Formula & Symmetry & Case & Functional & Density of states within about 0.2 eV of the Fermi level [states/eV per atom] \\
\hline
(101) TiSb$_2$ surface & No. 140 & 4.4 Å film & PBE & 0.989 \\
TiNiSi4 & R-3m & (11-20) surface, 3.6 Å film & r2SCAN & 0.419 \\